- monoclinic Nb2 Ta1 W8 (space group C2/m, No. 12), (001)-oriented surface, thickness t = 13.7 Å: DFT (PBEsol) surface energy per unit area 3.77 J/m^2
- MgPt2Al (space group I4/mmm), (100) surface, 4.1 Å film: r2SCAN meta-GGA surface energy per unit area 1.45 J/m^2
- tetragonal Au1 Ga2 Ir1 La1 (space group P4/nmm, No. 129), (100)-oriented surface, thickness t = 4.3 Å: MACE-MPA-0 (machine-learned potential) surface energy per unit area 0.83 J/m^2
- orthorhombic Fe2 Mn1 Ni3 (space group Amm2, No. 38), (110)-oriented surface, thickness t = 4.9 Å: PET-OMat-S (machine-learned potential) surface energy per unit area 2.34 J/m^2
- LiScSi2O6 (space group C2/c), (001) surface, 5.0 Å film: DFT (PBEsol) surface energy per unit area 1.38 J/m^2
- hexagonal Ca1 S2 Y1 (space group P6$_{3}$/mmc, No. 194), (11$\bar{2}$0)-oriented surface, thickness t = 3.9 Å: DFT-LDA (remark: doubtful: it includes the strain energy of another functional's geometry) surface energy per unit area 1.05 J/m^2
- orthorhombic thallium manganese trichloride (space group Pnma, No. 62), (001)-oriented surface, thickness t = 14.4 Å: r2SCAN meta-GGA surface energy per unit area 0.15 J/m^2
- orthorhombic Ru1 Sc1 Ta2 (space group Immm, No. 71), (010)-oriented surface, thickness t = 6.7 Å: r2SCAN meta-GGA surface energy per unit area 2.31 J/m^2
- monoclinic Co1 Rh4 (space group C2/m, No. 12), (001)-oriented surface, thickness t = 16.8 Å: SOGGA (remark: doubtful: it includes the strain energy of another functional's geometry) surface energy per unit area 2.92 J/m^2
- tetragonal Ba1 Cu1 Pd1 Sb2 (space group P4/nmm, No. 129), (100)-oriented surface, thickness t = 9.3 Å: r2SCAN meta-GGA surface energy per unit area 0.68 J/m^2
- tetragonal Na1 Rb1 Se1 (space group P4/nmm, No. 129), (100)-oriented surface, thickness t = 9.6 Å: DFT (PBEsol) surface energy per unit area 0.34 J/m^2
- trigonal Co1 Cu4 Pt1 (space group P$\bar{3}$m1, No. 164), (10$\bar{1}$0)-oriented surface, thickness t = 4.5 Å: HSE12s (remark: doubtful: it includes the strain energy of another functional's geometry) surface energy per unit area 1.56 J/m^2
- monoclinic Ga2 Nb1 V2 (space group C2/m, No. 12), (001)-oriented surface, thickness t = 9.7 Å: HSE06 hybrid DFT (remark: doubtful: it includes the strain energy of another functional's geometry) surface energy per unit area 1.59 J/m^2
- hexagonal Pd1 Zn5 (space group P$\bar{6}$2m, No. 189), (10$\bar{1}$0)-oriented surface, thickness t = 16.3 Å: r2SCAN meta-GGA surface energy per unit area 0.98 J/m^2
- rhombohedral Ba1 Rh2 Zn1 (space group R$\bar{3}$m, No. 166), (11$\bar{2}$0)-oriented surface, thickness t = 8.8 Å: DFT (PBEsol) surface energy per unit area 1.22 J/m^2
- tetragonal Co2 Pd1 Sc3 (space group P4/mmm, No. 123), (110)-oriented surface, thickness t = 6.7 Å: HSE06 hybrid DFT (remark: doubtful: it includes the strain energy of another functional's geometry) surface energy per unit area 1.62 J/m^2